Calculated properties

compound & symmetry & functional & result \\
\hline
cesium neodymium silver telluride CsNd$_2$Ag$_3$Te$_5$ & Cmcm, no. 63 & r2SCAN+rVV10 & ρ$_{calc}$ 6.55 g/cm^3; decomposition energy (negative if stable) -15 meV atom⁻¹ \\
SrMg$_2$Bi$_2$ intermetallic & P$\bar{3}$m1, no. 164 & r²SCAN & ρ$_{calc}$ 5.73 g/cm^3; decomposition energy (negative if stable) -107 meV atom⁻¹; cohesive energy (E$_{coh}$) 2.72 eV atom⁻¹ \\
NiCu5 & P-3m1 & r²SCAN & ρ$_{calc}$ 9.27 g/cm^3; decomposition energy (negative if stable) 11 meV atom⁻¹; cohesive energy (E$_{coh}$) 4.01 eV atom⁻¹; DOS(E$_F$) 0.40 per eV per atom \\
yttrium telluride Y$_5$Te$_7$ & C2/m, no. 12 & r²SCAN & ρ$_{calc}$ 5.43 g/cm^3; decomposition energy (negative if stable) 12 meV atom⁻¹; cohesive energy (E$_{coh}$) 4.72 eV atom⁻¹; DOS(E$_F$) 0.27 per eV per atom \\
yttrium aluminum sulfide YAlS$_3$ & Ama2, no. 40 & r2SCAN+rVV10 & ρ$_{calc}$ 2.78 g/cm^3; decomposition energy (negative if stable) 65 meV atom⁻¹; cohesive energy (E$_{coh}$) 5.26 eV atom⁻¹ \\
Li2Pd3Pb3 & P63/mcm & r²SCAN & ρ$_{calc}$ 9.99 g/cm^3; decomposition energy (negative if stable) 39 meV atom⁻¹; cohesive energy (E$_{coh}$) 3.34 eV atom⁻¹; DOS(E$_F$) 0.41 per eV per atom \\
Y2GaSn & P21/m & r2SCAN+rVV10 & ρ$_{calc}$ 5.97 g/cm^3; decomposition energy (negative if stable) 6 meV atom⁻¹; cohesive energy (E$_{coh}$) 4.64 eV atom⁻¹; DOS(E$_F$) 0.61 per eV per atom \\
In$_2$ZnGeN$_4$ & I$\bar{4}$2m, no. 121 & r²SCAN & ρ$_{calc}$ 6.56 g/cm^3; decomposition energy (negative if stable) 45 meV atom⁻¹; cohesive energy (E$_{coh}$) 3.82 eV atom⁻¹ \\
silver lead bromide AgPbBr$_3$ & R3c, no. 161 & r2SCAN+rVV10 & ρ$_{calc}$ 5.92 g/cm^3; decomposition energy (negative if stable) 36 meV atom⁻¹; cohesive energy (E$_{coh}$) 2.91 eV atom⁻¹ \\
Li$_3$La$_3$In$_8$ intermetallic & Immm, no. 71 & r2SCAN+rVV10 & ρ$_{calc}$ 6.44 g/cm^3; decomposition energy (negative if stable) 15 meV atom⁻¹; cohesive energy (E$_{coh}$) 3.32 eV atom⁻¹; DOS(E$_F$) 0.32 per eV per atom \\
Tb$_2$Pt$_6$Al intermetallic & C2/m, no. 12 & r2SCAN+rVV10 & ρ$_{calc}$ 15.73 g/cm^3; decomposition energy (negative if stable) 7 meV atom⁻¹; DOS(E$_F$) 0.42 per eV per atom \\
La4Te2I3 & P-3m1 & r2SCAN+rVV10 & ρ$_{calc}$ 6.00 g/cm^3; decomposition energy (negative if stable) 33 meV atom⁻¹; cohesive energy (E$_{coh}$) 4.55 eV atom⁻¹; DOS(E$_F$) 0.64 per eV per atom \\